Computed values

## CsK2FeH6 (space group I4/mmm)
DFT-r2SCAN results
mean Bader charge (Cs): 0.77 e
mean Bader charge (K): 0.80 e
mean Bader charge (Fe): 0.70 e
mean Bader charge (H): -0.51 e

## NbPtZn intermetallic (space group Immm)
DFT-r2SCAN results
width of hyperbolic range: 0.00 eV
mean interband ε2 from 800 to 2500 nm: 38